Simulation summary

crystal & system & functional & result \\
\hline
gaseous PhOMe & name: anisole & ωB97X-D3(BJ) & sum of Hirshfeld atomic charges in the CH$_3$ group 0.13 e; net Hirshfeld charge on the O atom -0.14 e; stockholder (Hirshfeld) charge on the C atom that carries no H 0.06 e; lowest CH Hirshfeld group charge -0.03 e; Hirshfeld charge of the most positive CH group 0.01 e \\
gaseous CHF2OCH3⁺ & doublet, cation of: difluoromethyl methyl ether & ωB97X-D3(BJ) & sum of Hirshfeld atomic charges in the CH$_3$ group 0.50 e; net Hirshfeld charge on the O atom 0.10 e; sum of Hirshfeld atomic charges in the CH group 0.41 e; partial charge per F atom (Hirshfeld) 0.00 e; Hirshfeld N$_α$ − N$_β$ for the CH$_3$ group 0.32; Hirshfeld spin population ρ$_{spin}$(O) 0.64 \\
gaseous CH3CO⁻ & singlet, anion of: acetyl radical & ωB97X-D3(BJ) & sum of Hirshfeld atomic charges in the CH$_3$ group -0.27 e; stockholder (Hirshfeld) charge on the C atom that carries no H -0.33 e; net Hirshfeld charge on the O atom -0.40 e \\
gaseous EtNH2⁺ & doublet, cation of: ethylamine & ωB97X-D3(BJ) & sum of Hirshfeld atomic charges in the CH$_3$ group 0.15 e; sum of Hirshfeld atomic charges in the CH$_2$ group 0.28 e; sum of Hirshfeld atomic charges in the NH$_2$ group 0.56 e; Hirshfeld N$_α$ − N$_β$ for the CH$_3$ group 0.01; Hirshfeld N$_α$ − N$_β$ for the CH$_2$ group 0.23; Hirshfeld N$_α$ − N$_β$ for the NH$_2$ group 0.76 \\
gaseous MeNH2⁺ & doublet, cation of: methylamine & ωB97X-D3(BJ) & sum of Hirshfeld atomic charges in the CH$_3$ group 0.41 e; sum of Hirshfeld atomic charges in the NH$_2$ group 0.59 e; Hirshfeld N$_α$ − N$_β$ for the CH$_3$ group 0.22; Hirshfeld N$_α$ − N$_β$ for the NH$_2$ group 0.78 \\
gaseous MeCp⁻ & singlet, anion of: methylcyclopentadienyl radical & ωB97X-D3(BJ) & sum of Hirshfeld atomic charges in the CH$_3$ group -0.07 e; stockholder (Hirshfeld) charge on the C atom that carries no H -0.15 e; charge on each CH unit by Hirshfeld partitioning -0.19 e \\
gaseous C2H5Cl⁺ & doublet, cation of: chloroethane & ωB97X-D3(BJ) & sum of Hirshfeld atomic charges in the CH$_3$ group 0.28 e; sum of Hirshfeld atomic charges in the CH$_2$ group 0.26 e; net Hirshfeld charge on the Cl atom 0.46 e; Hirshfeld N$_α$ − N$_β$ for the CH$_3$ group 0.21; Hirshfeld N$_α$ − N$_β$ for the CH$_2$ group 0.13; Hirshfeld spin population ρ$_{spin}$(Cl) 0.66 \\
gaseous MeNH2 & name: methylamine & ωB97X-D3(BJ) & sum of Hirshfeld atomic charges in the CH$_3$ group 0.04 e; sum of Hirshfeld atomic charges in the NH$_2$ group -0.04 e \\